DFT results

InGeSe3 [R-3]
functional: G0W0 with the Wannier-Mott model (from r2SCAN)
remark: with the binding by the Wannier-Mott model
lowest direct exciton energy (G0W0+BSE): 1.93 eV

Y₂WO₆ [I4̄2m]
functional: G0W0 with the Bethe-Salpeter equation (from r2SCAN)
lowest direct exciton energy (G0W0+BSE): 5.14 eV
calculated binding energy of the exciton associated with the optical gap: 1.55 eV

Zn₄Si₂O₇(OH)₂·H₂O [Imm2]
functional: G0W0 with the Bethe-Salpeter equation (from r2SCAN)
lowest direct exciton energy (G0W0+BSE): 5.97 eV
calculated binding energy of the exciton associated with the optical gap: 0.83 eV

LiBC [P63/mmc]
functional: G0W0 with the Wannier-Mott model (from r2SCAN)
remark: with the binding by the Wannier-Mott model
lowest direct exciton energy (G0W0+BSE): 2.05 eV